r²SCAN with HSE06 band edges gives Gd on Ba's site in BaZr2F10 [C2/c] (remark: further charges may be stable; 4f levels left out) a donor ionization energy (0/+) of 1.97 eV.